DFT results

Crystal  Space group  Case  Method  Calculated E_gap [eV]
BaRh3Sn2  P6/mmm  biaxially strained by -1% in the (11-20) plane  HSE06  0.00
TiZr3SSe7  P3m1  +3.6% equibiaxial strain in (0001), other strain components zero  HSEsol  0.89
B2 rhodium aluminide  -  biaxially strained by +1.5% in the (001) plane  HSE06  0.00
CaSnCl4  C2/m  biaxially strained by +3.6% in the (100) plane  RS-DDH  4.62